Calculated properties

Within r2SCAN on r2SCAN+rVV10 geometries, a surface Hf atom (bonded to 6 O; 1.6 Å below the adsorbate-free surface's top heavy atom) beside the adsorbed product of the step O-H* + (O)2Hf(NMe2)2* → (O)3Hf(NMe2)* + HNMe2 (earlier: Hf(NMe2)4 binds at O-H and loses NMe2 as HNMe2, then the grafted group loses NMe2 as HNMe2 to another O-H) on hydroxylated monoclinic HfO₂ (001) facet with 7.6 μ-OH groups per nm² (areal coverage of 0.95 per square nanometer) (remark: the product may have lower forms) is found to have a Bader charge on Hf in the ground state of 2.62 e and a Bader charge on Hf in the core-hole state, including the charge of the hole of 2.77 e.